Computed values

Crystal, Case, Theory, Remark, Result
"Ni–Rb pair (neutral atoms, isolated)", "lowest state found, impact parameter b = 0, vs. Ecm", scalar-relativistic CCSD(T), not checked against measurements, distance of closest approach at 10 eV 1.484 Å; distance of closest approach at 30 eV 1.262 Å; distance of closest approach at 100 eV 1.010 Å; distance of closest approach at 300 eV 0.801 Å; distance of closest approach at 1000 eV 0.588 Å; distance of closest approach at 3000 eV 0.4083 Å
"Sc–Rb pair (neutral atoms, isolated)", "lowest state found, impact parameter b = 0, vs. Ecm", scalar-relativistic ωB97M-V, not checked against measurements, distance of closest approach at 1000 eV 0.555 Å; distance of closest approach at 3000 eV 0.3832 Å
an isolated pair of neutral H and Cl atoms, "lowest electronic state found, head-on collision, by centre-of-mass energy", scalar-relativistic PBE0, not checked against measurements, distance of closest approach at 1 eV 0.887 Å; distance of closest approach at 3 eV 0.845 Å; distance of closest approach at 10 eV 0.747 Å; distance of closest approach at 30 eV 0.606 Å; distance of closest approach at 100 eV 0.4151 Å; distance of closest approach at 300 eV 0.2434 Å
"Li–Nb pair (neutral atoms, isolated)", "lowest state found, impact parameter b = 0, vs. Ecm", scalar-relativistic MP2, not checked against measurements, distance of closest approach at 1 eV 1.788 Å; distance of closest approach at 3 eV 1.568 Å; distance of closest approach at 10 eV 1.231 Å; distance of closest approach at 30 eV 0.980 Å; distance of closest approach at 100 eV 0.712 Å; distance of closest approach at 300 eV 0.500 Å
an isolated pair of neutral Ba and W atoms, "lowest electronic state found, head-on collision, by centre-of-mass energy", scalar-relativistic CCSD(T), not checked against measurements, distance of closest approach at 300 eV 1.015 Å
an isolated pair of neutral H and As atoms, "lowest electronic state found, head-on collision, by centre-of-mass energy", scalar-relativistic Hartree-Fock, not checked against measurements, distance of closest approach at 1000 eV 0.1668 Å; distance of closest approach at 3000 eV 0.0858 Å
"Sc–Xe pair (neutral atoms, isolated)", "lowest state found, impact parameter b = 0, vs. Ecm", scalar-relativistic Hartree-Fock, not checked against measurements, distance of closest approach at 1000 eV 0.615 Å; distance of closest approach at 3000 eV 0.4254 Å
"Ge–Re pair (neutral atoms, isolated)", "lowest state found, impact parameter b = 0, vs. Ecm", scalar-relativistic CCSD(T), "not checked against measurements; lacks spin-orbit coupling, which matters here", distance of closest approach at 1 eV 1.833 Å; distance of closest approach at 3 eV 1.756 Å; distance of closest approach at 10 eV 1.603 Å; distance of closest approach at 100 eV 1.128 Å
"B–Pt pair (neutral atoms, isolated)", "lowest state found, impact parameter b = 0, vs. Ecm", scalar-relativistic CCSD(T), "not checked against measurements; lacks spin-orbit coupling, which matters here", distance of closest approach at 1 eV 1.326 Å; distance of closest approach at 3 eV 1.285 Å; distance of closest approach at 10 eV 1.185 Å; distance of closest approach at 30 eV 1.033 Å; distance of closest approach at 100 eV 0.828 Å
"V–Nb pair (neutral atoms, isolated)", "lowest state found, impact parameter b = 0, vs. Ecm", scalar-relativistic PBE0, not checked against measurements, distance of closest approach at 1 eV 1.566 Å; distance of closest approach at 3 eV 1.505 Å; distance of closest approach at 10 eV 1.378 Å; distance of closest approach at 30 eV 1.215 Å; distance of closest approach at 100 eV 0.999 Å; distance of closest approach at 300 eV 0.798 Å
"Li–Ni pair (neutral atoms, isolated)", "lowest state found, impact parameter b = 0, vs. Ecm", scalar-relativistic LDA, not checked against measurements, distance of closest approach at 1000 eV 0.261 Å; distance of closest approach at 3000 eV 0.1532 Å
"Cr–Ta pair (neutral atoms, isolated)", "lowest state found, impact parameter b = 0, vs. Ecm", scalar-relativistic LDA, not checked against measurements, distance of closest approach at 300 eV 0.830 Å; distance of closest approach at 1000 eV 0.625 Å; distance of closest approach at 3000 eV 0.4515 Å